First-principles data

## the second intermediate in the aqueous cleavage of the Ge-Ge bond of GeH(OH)2-GeH3 (a cluster model of germanium) by NH2O⁻, 3 further explicit waters, etchant at 1 mol/L, associative path; at this point: with the bond broken and a new group on the center
B3LYP-D4/C-PCM results
interatomic distance r(Ge-Ge) for the bond to the departing group: 4.429 Å

## amorphous In-Zn-O with In:Zn = 1:3, O atom (bonded to 1 In and 3 Zn; 3.45 Å from the defect) at an O vacancy (charge 0; the missing O was bonded to 1 In and 3 Zn; nearest metals In at 1.7 Å, Zn at 1.8 Å, Zn at 2.1 Å, Zn at 2.5 Å and In at 3.3 Å)
r²SCAN results
remark: not checked against measurements; a learned potential made the glass; it may ionize in a larger cell; with the core hole its sign may differ
O 1s binding energy shift in the initial-state approximation, relative to the O mean in the pristine film: -0.25 eV
initial-state ΔBE(O 1s) vs. the same atom without the defect: -0.07 eV

## nitrogen diffusion from below toward the W(110) surface, 6 N adatoms per cell (10.5 per nm²), the least tightly bound one going from its lowest-energy absorbed state 2.15–4.3 Å deep to the lowest-energy one up to 2.15 Å deep, the rest staying on the surface
rev-vdW-DF2 + harmonic transition-state theory results
remark: not checked against measurements
log₁₀ k (T = 200 °C, k in s⁻¹): -0.2
log₁₀ k (T = 300 °C, k in s⁻¹): 2.1
log₁₀ k (T = 400 °C, k in s⁻¹): 3.7

## oxygen-doped SiGe (F-43m) with a dopant concentration of 7.3×10²⁰ atoms/cm³ (3.12% of the silicon replaced), chemically ordered alloy, ordered neutral dopants, lattice constants fixed at pristine r2SCAN values, dopant site symmetry 3m, SOC neglected
TASK on r²SCAN geometries results
remark: not checked against measurements; another form is close in energy, and other methods may prefer it
undoped-host L-valley offset EL − Ec: 0.541 eV
shift of the L-point conduction band valley relative to EC after doping: -0.009 eV

## silicon native-oxide cluster Si(OSiH₃)(SiH₃)₂-H: Si-H cleavage by aqueous HF₂⁻ with NH₄⁺, extra explicit H2O: 3, etchant: 1 mol/L, preassociated, mechanism: associative
r²SCAN-D4/SMD//B3LYP-D4 results
remark: this method missed its lab check; the change with temperature is unreliable
log10(k_Eyring/s⁻¹) per bond at 80 °C with 1 mol/L pre-associated etchant: 3.6

## amorphous indium gallium zinc oxide with an atomic ratio of In:Ga:Zn = 1:4:1, Ga atom (bonded to 4 O; 3.08 Å from the defect) at interstitial H (charge -1; as H on metal; nearest metals Zn at 1.7 Å, Zn at 1.7 Å, Ga at 2.6 Å, Ga at 3.1 Å and In at 3.3 Å)
LAK on r²SCAN geometries results
remark: such values missed their lab check; a learned potential made the glass; usually not the lowest form at this charge
⁷¹Ga quadrupolar coupling constant C_Q: 17.7 MHz

## ordered Hf₀.₅Zr₀.₅O₂ [#7], Y_Hf-La_Hf pair, polar orthorhombic phase, Hf and Zr in alternate (001) planes, charge -1, spin 1/2, about C1 symmetry, nucleus: Y with 8 O at 2.15 to 2.94 Å, part of the defect, 2.22 Å from the atom with the most spin
HSE06 results
remark: this charge is never the stable one
Voronoi spin population of the atom: -0.007 electrons
Ns↑ − Ns↓ in the atom's PAW sphere: -0.002 electrons
atomic p spin population ρp (PAW sphere): -0.003 electrons
d contribution to the site's PAW-sphere spin magnetisation: -0.008 electrons
f-projected spin magnetization within the atom's PAW sphere: 0.001 electrons

## amorphous phase of Ti₇₂Al₁₈O₁₀, amorphized by a melt-quench cycle
GGA-PBEsol results
remark: a learned potential made the glass
electronic density of states at the Fermi energy: 1.0 states/(eV atom)

## 4H-SiC(0001), with one OH on each top Si atom, ordered monolayer of the silanetriol C6H7F9O3Si (O-H* + R-Si(OH)3 → O-Si(OH)2R* + H2O, R = 1H,1H,2H,2H-perfluorohexyl), 3.05 molecules per nm², 1 per cell
optB88-vdW on rev-vdW-DF2 geometries results
remark: this kind of calculation missed its lab check; on the hexagonally stacked one of this polytype's two terraces; such changes were mostly too negative; the silanes aren't cross-linked; the uncoated slab has two close forms, which differ in work function
vacuum level shift ΔE_vac on coating, excluding band bending: 0.33 eV

## a bilayer of GaSe-type In2SSe (S-In-In-Se from the bottom) in AbbA AbbA stacking, sites lettered from the bottom, anions in capitals
HSE06-D3(BJ) on r²SCAN+rVV10 geometries results
remark: not checked against measurements; sensitive to the layer spacing, which this method didn't relax
energy difference ΔE from the AbbA BccB stacking order: 131.05 meV per unit cell

## C-doped BAs (F-43m, 6.25% of B sites substituted, 2.3×10²¹ cm⁻³), neutral dopants in a periodic supercell, undoped r2SCAN lattice parameters
r²SCAN results
remark: not checked against measurements
change in the Fermi level's height above the CBM on including SOC (rigid bands of the undoped host filled with as many electrons): 0.000 eV

## clean NiSi(010) (Pnma setting, b the shortest axis), N atom (bonded to 2 C and Ta, and to Si of the surface) of intact adsorbed Ta(NMe2)5, θ = 0.44 nm⁻²
RPBE ΔSCF on r²SCAN+rVV10 geometries results
remark: its lab check passed, but had no case like this; the thin slab distorts; the surface is metastable, as it has a lower form; at best metastable, as a reacted form is lower
N 1s binding energy (referenced to the Fermi level, calibrated to one measured line): 399.94 eV

## the aqueous cleavage of the Ti-O bond of Ti(OH)3-OTi(OH)3 (a cluster model of TiO2) by HF, 6 further explicit waters, etchant at 1 mol/L, a path on which the metal first binds the new group
r²SCAN-D4/SMD//B3LYP-D4 results
remark: this method missed its lab check; the metal has fewer neighbors than in many solids, so may react far more easily than its film; the metal may hold too few waters; ωB97M-V's barriers on metals are below measured ones; forms with a further bridge, which can be much lower, were left out
activation free energy at 25 °C (largest rise from the reactants or any earlier minimum): 46.1 kJ/mol
log10 of the reaction rate per bond in 1/s from the Eyring equation at 25 °C with 1 M etchant: 4.7

## amorphous indium gallium zinc oxide with an atomic ratio of In:Ga:Zn = 2:1:2, In atom (neighbours O at 2.07, 2.08, 2.15, 2.20 and 2.21 Å; nearest metal Zn at 2.97 Å; 7.35 Å from the defect) at an O vacancy holding one H (charge 0; as H on metal; the missing O was bonded to 2 Ga and 1 Zn; nearest metals Ga at 1.7 Å, Zn at 1.9 Å, Ga at 2.3 Å, Zn at 3.0 Å and In at 3.4 Å)
LAK on r²SCAN geometries results
remark: a learned potential made the glass; it may ionize in a larger cell; this form is never the stable one in HSE06
Ns↑ − Ns↓ in the atom's PAW sphere: 0.002 electrons
p-electron spin moment of the atom within its PAW sphere: 0.000 electrons
net spin of d character in the atom's projector augmented-wave sphere: 0.000 electrons

## MnCl2(10-14), reaction Mn* + 2 Cl* + iPrOH(g) → Mn vacancy + MnCl(OiPr)(g) + HCl(g) at a top Mn atom (originally bonded to 5 Cl), 1.58 nm² cell
rev-vdW-DF2//r²SCAN+rVV10 results
remark: r2SCAN+rVV10 missed its lab check on which materials etch
energy of the overall reaction per atom removed: 2.99 eV

## CH₃OH(ads) → CH₂OH(ads) + H(ads) on Ir(111) at a PF₃ precoverage of 2.9 nm⁻², simulation cell of 1.03 nm² in the surface plane
r²SCAN+rVV10//rev-vdW-DF2 results
remark: not checked against measurements
ΔE of reaction with adsorbates at infinite separation: -0.27 eV

## cassiterite (stannic oxide), Zn_Sn-N_O pair, charge +2, spin 1/2, about C1 symmetry, nucleus: Sn with 6 O at 1.99 to 2.26 Å, 3.17 Å from the atom with the most spin
PBEsol on HSE06 geometries results
Voronoi spin population of the atom: 0.015 electrons

## hydroxylated m-HfO₂(-111) (2.3 terminal OH nm⁻², 2.3 bridging OH nm⁻²), reaction O-H* + GaMe3 → O-GaMe2* + CH4 (first ligand exchange), periodic cell with a 1.31 nm² cross section
transition-state theory on RPBE//r²SCAN+rVV10 results
remark: r2SCAN+rVV10 missed its lab check on barriers; other bonds change too
log10 of the barrier-crossing rate in s⁻¹ per vacant site from the gas phase at 200 °C and 1 Torr: -6.7
log10 of the barrier-crossing rate in s⁻¹ per vacant site from the gas phase at 300 °C and 1 Torr: -5.5
log10 of the barrier-crossing rate in s⁻¹ per vacant site from the gas phase at 400 °C and 1 Torr: -4.6

## polar Pca2_1 ZrO₂(001) slab between the Ti faces of two TiN(111) electrodes shorted together, 8 cation planes thick, rock-salt TiN strained to fit the film, abrupt single-domain model, polarization counted from cubic fluorite, with 1/2 O added for each outermost cation at its top interface, polarized away from the top interface
TASK on r²SCAN+rVV10 geometries results
remark: not checked against measurements; a band edge is near the Fermi level in r2SCAN+rVV10, so carriers may spill into the film; electrons in the film probably pin an interface's barrier; a band edge is near the Fermi level in r2SCAN+rVV10, so carriers may spill into the film in the reference capacitor; electrons in the film probably pin an interface's barrier in the reference capacitor
ΔΦBn (top interface, vs. stoichiometric interface): -0.31 eV

## near-interface V_O–S defect in the o-Hf₀.₅Zr₀.₅O₂(100)/a-SiO₂ stack, 0.7 Å beyond interface 1, inside orthorhombic Hf₀.₅Zr₀.₅O₂
r²SCAN results
remark: one site in one model; not checked against measurements
binding energy Eb referenced to an isolated S atom, positive for a bound state, with the defect charge unchanged at +1: 2.46 eV
binding energy Eb referenced to an isolated S atom, positive for a bound state, with the defect charge unchanged at 0: 5.23 eV
binding energy (positive if bound) relative to a free S atom (Fermi level at the CBM of orthorhombic Hf0.5Zr0.5O2): 5.23 eV

## gaseous InHF, name: fluorohydridoindium
G0W0@ωB97X-D3(BJ)//ωB97X-D3(BJ) results
remark: not checked against measurements
negative of the energy of occupied level 1 relative to vacuum, counted from the highest, degenerate levels grouped: 8.8 eV
negative of the energy of occupied level 2 relative to vacuum, counted from the highest, degenerate levels grouped: 11.8 eV
negative of the energy of occupied level 3 relative to vacuum, counted from the highest, degenerate levels grouped: 12.6 eV
negative of the energy of occupied level 4 relative to vacuum, counted from the highest, degenerate levels grouped: 13.0 eV
negative of the energy of occupied level 5 relative to vacuum, counted from the highest, degenerate levels grouped: 13.3 eV
negative of the energy of occupied level 6 relative to vacuum, counted from the highest, degenerate levels grouped: 14.5 eV

## α-cristobalite SiO2(101) with 4.9 single silanols per nm², reaction O-Ni(EtCp)* + H2O → O-Ni(OH)* + EtCpH (co-reactant's ligand exchange; following O-H* + Ni(EtCp)2 → O-Ni(EtCp)* + EtCpH; the grafted Ni is bonded to one O and one OH of the surface), 1.63 nm² cell
HSE06-D3(BJ)//r²SCAN+rVV10 results
remark: r2SCAN+rVV10 missed its lab check on barriers; a lower path may exist
surface reaction barrier from the adsorbed reactant, E_act: 1.22 eV
saddle-point energy relative to the separated reactants: 0.43 eV
reverse barrier from the adsorbed products: 0.38 eV
ΔE‡_overall, largest rise from any state to a subsequent one, desorption step included: 1.62 eV

## melt-quenched amorphous InGaZnO₄ (quench rate 3 K/ps), O atom (neighbours Ga at 1.86 Å (which has 4 O), Ga at 1.87 Å (5 O), In at 2.17 Å (6 O); 2.9 Å from the defect) at an O vacancy holding one H (charge +1; as H on metal; the missing O was bonded to 1 In, 1 Ga and 1 Zn; nearest metals Zn at 1.8 Å, In at 2.0 Å, Ga at 2.5 Å, Ga at 3.3 Å and In at 3.7 Å)
HSE06 ΔSCF on r²SCAN geometries results
remark: not checked against measurements; a learned potential made the glass; without the cell's charged background, about 0.2 eV higher per unit of positive charge
ΔEB(O 1s) with respect to the pristine-film O average: -0.08 eV

## cubic yttrium(III) oxide [#206], Co_Y, charge -2, spin 1, on the Y site with 6 O at a mean 2.28 Å, about C1 symmetry, nucleus: Co with 3 O at 2.01 to 2.09 Å, part of the defect and with the most spin
HSE06 results
Voronoi spin population of the atom: 2.129 electrons
Ns↑ − Ns↓ in the atom's PAW sphere: -0.014 electrons
atomic p spin population ρp (PAW sphere): 0.008 electrons
d contribution to the site's PAW-sphere spin magnetisation: 2.198 electrons